* Nb₃Al₃C₅ (P6₃/mmc): DFT (PBEsol) mean density of states in a window of roughly ±0.4 eV centred on EF 0.298 states/eV per atom
* Ti₅V₃Si₈ (Cmmm), [001] axis strained uniaxially by +3%: DFT-LDA mean density of states in a window of roughly ±0.4 eV centred on EF 0.764 states/eV per atom
* Chevrel-phase LiMo6Se8 (R-3), +3% uniaxial strain along [1-100]: DFT (PBE) mean density of states in a window of roughly ±0.4 eV centred on EF 0.537 states/eV per atom
* Ti₄V₃MoN₄ (Pmm2), +3% biaxial strain parallel to (010), zero out-of-plane strain: DFT-LDA mean density of states in a window of roughly ±0.4 eV centred on EF 0.753 states/eV per atom
* NbMn2 (P63/mmc), -1.5% uniaxial strain along [11-20]: DFT (PBE) mean density of states in a window of roughly ±0.4 eV centred on EF 1.460 states/eV per atom, electron spin polarization in an energy window around EF 0.42 %, largest atomic spin magnetic moment 0.532 μ_B, strain energy 1.873 meV/atom, applied uniaxial stress (σ > 0 for tension) -3.092 GPa
* Ir3Ni3Cd8 (C2/m), +2.4% biaxial strain in the (010) plane: DFT (r2SCAN) mean density of states in a window of roughly ±0.4 eV centred on EF 0.699 states/eV per atom
* Sn5Si3C4 (Pm), on the lattice of Ge5Si3C4: PBE+rVV10L mean density of states in a window of roughly ±0.4 eV centred on EF 0.109 states/eV per atom
* Zr3W3Al2C4 (P3m1): SCAN mean density of states in a window of roughly ±0.4 eV centred on EF 0.402 states/eV per atom
* WNb₃S₇Se (P3m1): DFT-LDA (remark: doubtful) mean density of states in a window of roughly ±0.4 eV centred on EF 0.536 states/eV per atom
* Co₄GeSi₃ (P2₁), [010] axis strained uniaxially by +3.6%: DFT (r2SCAN) mean density of states in a window of roughly ±0.4 eV centred on EF 0.465 states/eV per atom, strain energy 10.15 meV/atom, applied uniaxial stress (σ > 0 for tension) 7.989 GPa
* PtNi₄Si₁₀ (Immm): DFT (PBEsol) mean density of states in a window of roughly ±0.4 eV centred on EF 0.286 states/eV per atom
* GaAlNAs (Pm): DFT (PBEsol) mean density of states in a window of roughly ±0.4 eV centred on EF 0.057 states/eV per atom